Simulation summary

Crystal	Symmetry	System	Theory	Result
Sc4SiS3	#139	P-on-S substitution (site 1 of 2), 1 in 12	DFT (PBEsol)	substitution energy 0.90 eV
MoRh2Cu	#139	neutral antisite Cu on the Rh sublattice, 32-atom cell	r2SCAN meta-GGA	DOS near EF (about ±0.4 eV) 0.577 states/eV per atom